DFT results

formula & symmetry & functional & elastic stiffness coefficient c$_{44}$ [GPa] & ν$_{VRH}$ & speed of sound (longitudinal, polycrystalline) [km s⁻¹] & isotropic aggregate V$_{S}$ [km s⁻¹] & Debye temperature from elastic constants [K] \\
\hline
Hf$_{4}$SiC$_{2}$P & P$\bar{6}$m2 & PET-OMAD-S (machine-learned potential) & 151.5 & 0.238 & 5.375 & 3.151 & 421.5 \\